Computed values

[r2SCAN+rVV10] amorphous SiO2 with 4.1 F per nm², ligand transfer F* + Si(CH3)4 → CH3* + SiF(CH3)3, which hands CH3 to a top Si atom (originally bonded to 3 O and 1 F), 1.45 nm² cell (remark: one patch of a glass that a learned potential made): length of the new C-Si bond in the product = 1.83 Å
[r2SCAN+rVV10] clean Si(001)-(2×1) terraces separated by rebonded SB steps, reaction C2H4(g) → C2H4* (addition to dangling bonds; one C atom bonds to each site) at the two atoms of the upper terrace's last dimer (bare Si and bare Si), cell cross-section 4.73 nm² parallel to the surface (remark: the steps were kept buckled, though a level form with spins is lower in some methods): length of the new C-Si bond in the product (shorter of two) = 1.93 Å, length of the new C-Si bond in the product (longer of two) = 1.94 Å